Calculated properties

Formula	System	Method	Remark	Result
gas-phase reaction PbBr2 → PbBr + Br	-	ωB97M(2)//PBE0-D3(BJ)	spin-orbit coupling is treated only roughly	bond dissociation enthalpy at 298 K 275.1 kJ/mol
cubic aluminum antimonide	interstitial Ta atom (Ta_i)	r²SCAN+rVV10	the spin is unsure; a lower state may be missing	number of unpaired spins in charge state +2 3; number of unpaired spins in charge state +1 2; number of unpaired spins in charge state 0 1; number of unpaired spins in charge state -1 0.0; Ta local moment for q = +2 (PAW sphere) 1.48 μB; Ta local moment for q = +1 (PAW sphere) 0.98 μB